| crystal | symmetry | case | method | remark | result |
|---|---|---|---|---|---|
| InAl3P2As2 (11-20) | R3m, No. 160 | 8.0 Å film | HSE12+SOC | doubtful: it includes the strain energy of another functional's geometry | surface energy 0.8 J/m^2 |
| Sr2ZnTeO6 | C2/m | Sb substituting for Zn, 1 in 4 | SevenNet-0+D3(BJ) (machine-learned potential) | - | substitutional energy 1.7 eV |
| IrGeSe (100) | P21, No. 4 | 11.2 Å film | rev-vdW-DF2 | doubtful: it includes the strain energy of another functional's geometry | surface energy 1.1 J/m^2 |
| Ru2NiCuAl4 | I4mm | (100) surface, 4.0 Å film | r2SCAN | - | density of states N(E) averaged over approximately EF ± 0.2 eV 0.600 states/eV per atom |
| Ag4Si2SeSTe4 | Cm, No. 8 | - | PBEsol | - | Ag2SiSeTe2–Ag2SiSTe2 mixing energy (Cmc21 endmembers as reference) 0.729 meV/atom |
| Pt7Ag5 | Pmm2, No. 25 | - | r2SCAN | - | a-axis lattice constant 2.790 Å; cell length b 8.458 Å; c 8.108 Å |
| CoB | I41/amd | (110) surface, 5.2 Å film | PET-OMAD-S (machine-learned potential) | - | surface energy 2.5 J/m^2 |
| CoNi4 | I4/m | - | LDA | - | net magnetization 0.8 μ_B/atom |
| Rh3Al4 (0001) | R-3m, No. 166 | 13.4 Å film | r2SCAN | - | vacuum work function 4.5 eV |
| Mn2Pd12BiSb | I4/mmm | - | PET-OMat-S (machine-learned potential) | - | bulk elastic modulus 138 GPa |
| YbAgBi (10-10) | P63mc, No. 186 | 8.3 Å film | EV93 | - | density of states N(E) averaged over approximately EF ± 0.2 eV 0.098 states/eV per atom |
| MnAu4Ag (101) | P4/mmm, No. 123 | 9.4 Å film | HSE06 | not the ground state | net magnetization 0.8 μ_B/atom |
| SrRuTeO6 | P312, No. 149 | - | mBEEF | - | maximum local spin moment 1.524 Bohr magnetons |
| Rb2NaAs (11-20) | P63/mmc, No. 194 | 10.8 Å film | HSE06 | - | mean nearest-neighbour distance 3.206 Å; slab thickness d between the centres of the outermost atoms 8.823 Å; min. internuclear distance 2.850 Å |
| MgZn2S2Te | Imm2 | (100) surface, 8.0 Å film | HISS | - | theoretical lowest direct band-gap energy E_dir 3.034 eV |
| TaZn7 | Fm-3m, No. 225 | - | OFR2 | - | density of states N(E) averaged over approximately EF ± 0.4 eV 0.325 states/eV per atom |
| Rb2Cu2TiS4 | P42/mcm, No. 132 | zinc substituting for copper, 1 in 8 | CAM-B3LYP | - | theoretical electronic gap between occupied and empty levels 2.236 eV; M_tot per cell 1 Bohr magnetons; maximum local spin moment 0.440 Bohr magnetons |
| Fe4Ge | - | (110) thin film, about 9 Å thick, with Co for the outermost Fe | PBEsol | - | density of states N(E) averaged over approximately EF ± 0.2 eV 0.960 states/eV per atom; spin polarization ratio near the Fermi energy -37.22 %; maximum local spin moment 2.552 Bohr magnetons |
| Cd2SnGePSb3 | P1 | - | r2SCAN | - | shear modulus (VRH average) 23.54 GPa; E_VRH 60.88 GPa; Cd2Sn2PSb3–Cd2Ge2PSb3 mixing energy (C2 endmembers as reference) 3.283 meV/atom; Poisson's ratio (Hill) 0.293; longitudinal wave speed cL in a polycrystal 3.828 km/s; vt (polycrystal) 2.070 km/s |
| Li2B2S5 | Cmcm, No. 63 | carbon substituting for boron, 1 in 8 | PET-OMat-S (machine-learned potential) | - | substitutional energy 2.8 eV |
| CaGa4 | C2/m | (010) surface, 6.1 Å film | r2SCAN | - | density of states N(E) averaged over approximately EF ± 0.2 eV 0.274 states/eV per atom |
| Fe4Pd4Ni (100) | I4/mmm, No. 139 | 8.0 Å film | HSEsol | doubtful: it includes the strain energy of another functional's geometry | surface energy 1.9 J/m^2 |
| H4MnSOCl2 | C2 | - | HSE06 | - | net magnetization 0.6 μ_B/atom |
| CaAu6Ge2 | P4/mmm, No. 123 | gallium substituting for gold (12-fold site), 1 in 24 | PBEsol | - | substitutional energy -0.4 eV |